Simulation summary

## CsCN7 (P2_12_12_1, orthorhombic)
r²SCAN results
average frequency weighted by the Cs partial VDOS: 53 cm^-1
average frequency weighted by the C partial VDOS: 934 cm^-1
average frequency weighted by the N partial VDOS: 675 cm^-1

## AgTiTeO6 (C2/c)
r²SCAN results
average frequency weighted by the Ag partial VDOS: 133 cm^-1
average frequency weighted by the Ti partial VDOS: 297 cm^-1
average frequency weighted by the Te partial VDOS: 238 cm^-1
average frequency weighted by the O partial VDOS: 455 cm^-1